DFT results

AgTlGeF₆ [P312, no. 149]
functional: AM05
formation energy: -2.00 eV/atom

HfTaB4 [Pmmm]
functional: DFT-r2SCAN
formation energy: -0.88 eV/atom

Cu₃SbS₄ [P4̄3m, no. 215]
functional: DFT-HSE06
formation energy: -0.32 eV/atom
experimental value: Cu3SbS4 (I-42m): formation enthalpy -200 kJ/mol (298 K, EMF)

Ti₂TaBi [P4/mmm, no. 123]
functional: TPSS
formation energy: -0.12 eV/atom

Pt2B [Pnnm]
functional: MS-B86bl
formation energy: -0.22 eV/atom

Ti₆In₂O [Fm3̄m, no. 225]
functional: DFT-HSE06
formation energy: -0.77 eV/atom

Hf₂Mo₂C₃ [I4/mmm, no. 139]
functional: DFT-HSE06
remark: doubtful: it includes the strain energy of another functional's geometry
formation energy: -0.49 eV/atom

MgSn₂Se₃ [P3̄m1, no. 164]
functional: MACE-MPA-0 (machine-learned potential)
formation energy: -0.67 eV/atom

Cu₃Si₂ [R3̄m, no. 166]
functional: optB88-vdW
remark: doubtful: it includes the strain energy of another functional's geometry
formation energy: 0.18 eV/atom

Be3ZnSe4 [Amm2]
functional: DFT-HSE06
formation energy: -0.89 eV/atom

Y₂SnS₄ [C2/m, no. 12]
functional: DFT-r2SCAN
formation energy: -1.81 eV/atom

InGa₅P₃Sb₃ [P3m1, no. 156]
functional: DFT-PBEsol
formation energy: -0.14 eV/atom

VW₃ [Immm, no. 71]
functional: WC
formation energy: -0.08 eV/atom

TaAl₂ [Cmmm, no. 65]
functional: DFT-HSE06
formation energy: -0.29 eV/atom

Sc₂GeS₄ [R3̄m, no. 166]
functional: MACE-MPA-0+D3(BJ) (machine-learned potential)
formation energy: -0.80 eV/atom

K2TlCl3 [Immm]
functional: MACE-MPA-0 (machine-learned potential)
formation energy: -1.75 eV/atom

MgAl₂HfO₆ [R3, no. 146]
functional: DFT-r2SCAN
formation energy: -3.32 eV/atom

magnesium monosulfide (MgS) [P4₂/mnm, no. 136]
functional: DFT-HSE06
formation energy: -1.56 eV/atom
experimental value: MgS (rock-salt, Fm-3m): formation enthalpy -351 kJ/mol (298 K)

Cd₈S₇Se [P3m1, no. 156]
functional: r2SCAN+rVV10
formation energy: -0.82 eV/atom

YAg₂GaSi [Cmcm, no. 63]
functional: DFT-r2SCAN
formation energy: -0.42 eV/atom

ZrIrNiSi2 [I-4m2]
functional: SCAN
remark: doubtful: it includes the strain energy of another functional's geometry
formation energy: -0.94 eV/atom

RbPbIrH₆ [P3m1, no. 156]
functional: rSCAN
remark: doubtful: it includes the strain energy of another functional's geometry
formation energy: -0.21 eV/atom

MgCd₃At₈ [I4̄2m, no. 121]
functional: DFT (LDA)
formation energy: -0.66 eV/atom

magnesium orthogermanate (Mg₂GeO₄) [Imma, no. 74]
functional: DFT-r2SCAN
formation energy: -2.56 eV/atom

SrCaS4 [P2/c]
functional: optB88-vdW
formation energy: -1.61 eV/atom

HfSn₂S₂Se₄ [P3m1, no. 156]
functional: rVV10
formation energy: -0.68 eV/atom

Cd₂MgS₃ [P6₃mc, no. 186]
functional: r2SCAN+rVV10
formation energy: -1.12 eV/atom

MgHgS2 [Cm]
functional: DFT-r2SCAN
formation energy: -0.89 eV/atom

Hf₃Pd [P4/mmm, no. 123]
functional: DFT (LDA)
formation energy: -0.39 eV/atom

Cd3Zn2Se2S2Te [Imm2]
functional: r2SCAN+SOC
remark: doubtful: it includes the strain energy of another functional's geometry
formation energy: -0.75 eV/atom

MgSiSb2 [Cm]
functional: DFT-r2SCAN
formation energy: -0.07 eV/atom

BSF [P3m1, no. 156]
functional: HSE06+D3(BJ)
remark: doubtful: it includes the strain energy of another functional's geometry
formation energy: -1.60 eV/atom